DFT results

Sb4AsPTeS3 (Cm) by LDA (remark: doubtful: it includes the strain energy of another functional's geometry) → alloy formation enthalpy from the Cm parent compounds Sb₄As₂TeS₃ and Sb₄P₂TeS₃ 7.073 meV/atom